At the r²SCAN+rVV10 shifted to the HSE06 gap level, C22H28K2O14 (P-1) shows a refractive index at 35° from [001] at a wavelength of 589 nm of 1.60, a principal refractive index at 589 nm (54° from a) of 1.77 and a n(589 nm) at 23° from the b axis of 1.86. At the r²SCAN+U shifted to the HSE06 gap level, columbite cobalt niobate shows an a-axis refractive index at 589 nm of 2.40, a refractive index n<sub>b</sub> at 589 nm of 2.30 and a real part of the refractive index for E ∥ c at 589 nm of 2.41. At the r²SCAN shifted to the HSE06 gap level, AgF<sub>6</sub>NaPd (P-31c) shows an ordinary refractive index at 589 nm of 2.73 and a real part of the refractive index for E ∥ c at 589 nm of 2.88. At the r²SCAN+rVV10 shifted to the HSE06 gap level, Cs2Zn(CO3)2 (R-3m) shows an ordinary refractive index at 589 nm of 1.76 and a real part of the refractive index for E ∥ c at 589 nm of 1.60. According to r²SCAN+U+rVV10 shifted to the HSE06 gap, Br<sub>8</sub>CaCo<sub>2</sub>Tl (P-1) has a refractive index at 42° from [001] at a wavelength of 589 nm of 1.72, a n(589 nm) at 29° from the b axis of 1.82 and a principal refractive index at 589 nm (40° from a) of 2.00. According to r²SCAN+rVV10 shifted to the HSE06 gap, HfSnS4 (C2/m) has a principal refractive index at 589 nm (38° from a) of 2.69, a refractive index n<sub>b</sub> at 589 nm of 3.29 and a refractive index at 10° from [001] at a wavelength of 589 nm of 3.56. At the r²SCAN shifted to the HSE06 gap level, C<sub>6</sub>FeMnN<sub>6</sub>Rb<sub>2</sub> (R-3m) shows an ordinary refractive index at 589 nm of 1.73 and a real part of the refractive index for E ∥ c at 589 nm of 1.70. At the r²SCAN+rVV10 shifted to the HSE06 gap level, AuBr<sub>2</sub>I<sub>2</sub>Rb (P2<sub>1</sub>/c) shows a refractive index n<sub>b</sub> at 589 nm of 2.37, a refractive index at 4° from [001] at a wavelength of 589 nm of 1.75 and a refractive index at 589 nm nearly parallel to a* of 3.63.